Simulation summary

According to r2SCAN shifted to the HSE06 gap, AgSnSeF in P4/nmm has a long-wavelength refractive index of 3.12, an optical dielectric constant of 9.72, an optical constant n at 589 nm of 4.49, a birefringence in the long-wavelength limit of 0.413, a birefringence at 589 nm of 1.787 and an E$_{onset}$ (direct absorption, α = 1/μm) of 1.99 eV.
At the r2SCAN+rVV10 shifted to the HSE06 gap level, Cs2TeI4Cl2 in I4/mmm shows a long-wavelength refractive index of 2.35, an optical dielectric constant of 5.53, an optical constant n at 589 nm of 2.84, a birefringence in the long-wavelength limit of 0.429, a birefringence at 589 nm of 0.931 and an E$_{onset}$ (direct absorption, α = 1/μm) of 2.40 eV.
According to r2SCAN+rVV10 shifted to the HSE06 gap, CuV$_2$F$_{12}$ in P$\bar{1}$ has a long-wavelength refractive index of 1.75, an optical dielectric constant of 3.05, an optical constant n at 589 nm of 1.79, a birefringence in the long-wavelength limit of 0.069, a birefringence at 589 nm of 0.075 and a ν$_d$ of 24.
At the r2SCAN+rVV10 shifted to the HSE06 gap level, Rb$_2$HgBrCl$_3$ in Immm shows a long-wavelength refractive index of 1.79, an optical dielectric constant of 3.20, an optical constant n at 589 nm of 1.85, a birefringence in the long-wavelength limit of 0.077, a birefringence at 589 nm of 0.108 and an E$_{onset}$ (direct absorption, α = 1/μm) of 3.63 eV.
At the r2SCAN shifted to the HSE06 gap level, Sr$_2$Ge in Fm$\bar{3}$m shows a long-wavelength refractive index of 3.17, an optical dielectric constant of 10.1, an optical constant n at 589 nm of 3.82, an E$_{onset}$ (direct absorption, α = 1/μm) of 0.77 eV, a calculated E$_{onset}$ − E$_g$ of 0.01 eV and an E$_{onset}$ (direct absorption, α = 10/μm) of 2.00 eV.
At the r2SCAN shifted to the HSE06 gap level, CdZnO2 in I-42d shows a long-wavelength refractive index of 2.19, an optical dielectric constant of 4.79, an optical constant n at 589 nm of 2.22, a birefringence in the long-wavelength limit of 0.004, a birefringence at 589 nm of 0.052 and an E$_{onset}$ (direct absorption, α = 1/μm) of 1.47 eV.
At the r2SCAN+U+rVV10 shifted to the HSE06 gap level, LiMnH$_4$P$_4$O$_{14}$ in P$\bar{1}$ shows a long-wavelength refractive index of 1.62, an optical dielectric constant of 2.61, an optical constant n at 589 nm of 1.63, a birefringence in the long-wavelength limit of 0.083, a birefringence at 589 nm of 0.093 and a ν$_d$ of 51.
At the r2SCAN+U shifted to the HSE06 gap level, clinopyroxene CoGeO$_3$ shows a long-wavelength refractive index of 1.92, an optical dielectric constant of 3.67, an optical constant n at 589 nm of 1.96, a birefringence in the long-wavelength limit of 0.043, a birefringence at 589 nm of 0.045 and a ν$_d$ of 31.
According to r2SCAN shifted to the HSE06 gap + spin-orbit coupling, Cs$_2$RbI$_3$ in P$\bar{3}$m1 has a long-wavelength refractive index of 1.70, an optical dielectric constant of 2.89, an optical constant n at 589 nm of 1.74, a birefringence in the long-wavelength limit of 0.002, a birefringence at 589 nm of 0.002 and a ν$_d$ of 26.
According to r2SCAN shifted to the HSE06 gap + spin-orbit coupling, CsNaPdBi2 in Cmcm has a long-wavelength refractive index of 3.87, an optical dielectric constant of 14.9, an optical constant n at 589 nm of 2.77, a birefringence in the long-wavelength limit of 0.270, a birefringence at 589 nm of 0.762 and an E$_{onset}$ (direct absorption, α = 1/μm) of 0.88 eV.
According to r2SCAN shifted to the HSE06 gap, Pa(SO$_4$)$_2$Cl in P$\bar{3}$m1 has a long-wavelength refractive index of 1.94, an optical dielectric constant of 3.75, an optical constant n at 589 nm of 2.03, a birefringence in the long-wavelength limit of 0.105, a birefringence at 589 nm of 0.134 and a ν$_d$ of 11.
At the r2SCAN+rVV10 shifted to the HSE06 gap level, C$_{13}$H$_{14}$FeO$_5$ in P$\bar{1}$ shows a long-wavelength refractive index of 1.74, an optical dielectric constant of 3.04, an optical constant n at 589 nm of 1.78, a birefringence in the long-wavelength limit of 0.092, a birefringence at 589 nm of 0.108 and a ν$_d$ of 30.